We ran HSE06 on the (001) surface of AgVTeO₅ [#14] (top layer 2 O, then V, from the bulk band edges) and found that its valence band maximum below the vacuum level is 7.6 eV.
We ran r2SCAN on the (100) surface of La(CN2)F [Cmcm] (ending in La(CN2)F over La(CN2)F, from the bulk band edges) and found that its valence band maximum below the vacuum level is 5.0 eV.
When the (110) surface of CaCu2O4 [I41/a] (ending in half a plane of Ca over O, from the bulk band edges) is calculated with r2SCAN, the valence band maximum below the vacuum level is 5.9 eV.
When the (101̄0) surface of LaFeN₂ [#152] (top layer N, then La, from the bulk band edges) is calculated with HSE06, the valence band maximum below the vacuum level is 4.1 eV.